First-principles data

When C_Si–Co_i in c-Si (charge 0, spin 1/2, about C2v symmetry, nucleus: Si with 4 Si at 2.36 to 2.44 Å, 4.7 Å from the atom with the most spin, mean of 2 alike) is calculated with DD-PBE0 on HSE06 geometries, the Voronoi spin population of the atom is -0.001 electrons.

When the Au_Si defect in β-N4Si3 (charge +1, spin 1, about C1 symmetry, nucleus: Si with 4 N at 1.69 to 1.77 Å, 3.3 Å from the atom with the most spin) is calculated with PBEsol on HSE06 geometries, the Voronoi spin population of the atom is 0.012 electrons.

When the N_i defect in 4H-CSi [P63mc, #186] (4H polytype, charge 0, spin 1/2, about Cs symmetry, nucleus: Si with 4 C at 1.79 to 1.88 Å, 1.79 Å from the atom with the most spin, mean of 2 alike) is calculated with DD-PBE0 on HSE06 geometries, the Voronoi spin population of the atom is 0.010 electrons.